First-principles data

compound & symmetry & system & functional & remark & workfunction [eV] \\
\hline
TaPd & P4/mmm & (110) surface, 5.9 Å film & r2SCAN+SOC & - & 4.34 \\
Sc3Mn2PdGe3 & Amm2 & (010) surface, 16.9 Å film & HSE06 hybrid DFT & not the ground state; doubtful & 3.46 \\
Hf3Au5 & P4/mmm & (110) surface, 7.4 Å film & r2SCAN+rVV10 & - & 4.51 \\
Pd$_2$AsTe(11$\bar{2}$0) slab & P$\bar{6}$m2 & film 7.9 angstroms in thickness & r2SCAN+SOC & - & 4.87 \\
Mg4GaSn & - & (101) film, about 11 Å thick ({111} on the underlying cubic axes), with Al for the outermost Mg & r2SCAN meta-GGA & - & 4.01 \\
BaAg$_2$(11$\bar{2}$0) slab & P6/mmm & film 14.4 angstroms in thickness & HSE12 & - & 2.82 \\
Fe2Pt2Pd5 & C2/m & (100) surface, 8.2 Å film & r2SCAN meta-GGA & - & 4.65 \\
Ti$_2$C & - & (100)-cut slab, roughly 10 Å in thickness, outermost Ti sites occupied by Cr & HISS & - & 3.96 \\
CoAuSn$_4$(101) slab & P4/mmm & film 7.4 angstroms in thickness & r2SCAN meta-GGA & - & 4.37 \\
Zr$_4$NbN$_4$(100) slab & I4/m & film 14.1 angstroms in thickness & BLYP & - & 2.35 \\
Y$_5$Pd$_4$Ga(110) slab & P4/mmm & film 7.4 angstroms in thickness & HSE06 hybrid DFT & - & 3.31 \\
Ta$_2$WCo$_9$(0001) slab & P$\bar{3}$m1 & film 6.2 angstroms in thickness & r2SCAN meta-GGA & - & 4.80 \\